{"compound": "clean ruthenium (0001) surface", "system": "reaction [C4H7O]* + HfCp2Me2 → Me* + [C4H7O]Hf(C5H5)2Me* (HfCp2Me2 = bis(cyclopentadienyl)dimethylhafnium) at a full inhibitor layer of butanal (bound by butanal → C4H7O* + ½ H2; 3.8 per nm²), less one molecule per cell,, 1.57 nm² of surface per supercell", "method": "rev-vdW-DF2//r²SCAN+rVV10", "remark": "not checked against measurements; from a constrained structure, not a true saddle", "transition-state energy (relative to the separated reactants) [eV]": -0.52, "activation barrier (from the adsorbed state) [eV]": 0.26}
{"compound": "amorphous HfO2 (6.7 OH nm⁻²) with co-adsorbed WCl4 and Cl from WCl5 dissociation", "system": "reaction WCl4* + H2 → WHCl3* + HCl, at a gas pressure of 10 Pa, in a 1.19 nm² simulation cell", "method": "transition-state theory on r²SCAN+rVV10", "remark": "not checked against measurements; one patch of a glass that a learned potential made", "log10 of the rate constant of desorption of the gaseous product in s⁻¹ (250 °C)": 10.9, "log10 of the reaction probability per collision (250 °C)": -14.1}